Crystal & Case & Functional & Remark & Result \\
\hline
atomistic model 2 of SiO$_{2}$ on the (111) surface of silicon & Si atom (bonded to 4 Si at 2.35 to 2.37 Å; 1.7 Å into the Si from the interface) in a stack & PBEsol ΔSCF on HSE06 geometries & atoms' shifts narrowly missed their lab check; one small model of the interface; the frozen core made Si's shifts 12% too large in test molecules & Si 2p core-level shift with respect to the mean binding energy in the silicon interior -0.16 eV; initial-state Si 2p core-level shift with respect to the average line position in the Si interior -0.27 eV; final-state part of the Si 2p CLS (vs. Si interior mean) 0.11 eV \\
gaseous NiHF⁻ & doublet, anion of: fluorohydridonickel & ωB97X-D3(BJ) & - & Hirshfeld partial charge on nickel -0.28 e; Hirshfeld partial charge on hydrogen -0.25 e; Hirshfeld partial charge on fluorine -0.47 e; Ni Hirshfeld spin population 0.98; H Hirshfeld spin population 0.00; F Hirshfeld spin population 0.02 \\
zinc-blende gallium monoarsenide & interstitial hydrogen (H$_{i}$), charge +1, no free-carrier scattering, 1e20 defects/cm³, 300 K, relaxation-time approximation & PBEsol (partly with r2SCAN force constants) + T-matrix and Boltzmann transport & the same calculation in r2SCAN missed its lab check on dopants that give free carriers; the defect's scattering is probably a little low; from a small supercell, whose images affect the defect strongly; rough, as an atom is too loosely held to be harmonic & cut-off frequency below which phonon modes account for 50% of the lattice heat conduction 1.8 THz; phonon mean free path Λ corresponding to a normalized cumulative thermal conductivity of 50% 98 nm \\
neutral Pd atom interacting with a neutral Hf atom in vacuum & lowest electronic state found, head-on collision, by centre-of-mass energy & scalar-relativistic Hartree-Fock & not checked against measurements; lacks spin-orbit coupling, which matters here & internuclear separation at closest approach for E = 1 eV 1.984 Å; internuclear separation at closest approach for E = 3 eV 1.844 Å; internuclear separation at closest approach for E = 10 eV 1.639 Å; internuclear separation at closest approach for E = 30 eV 1.422 Å; internuclear separation at closest approach for E = 100 eV 1.168 Å \\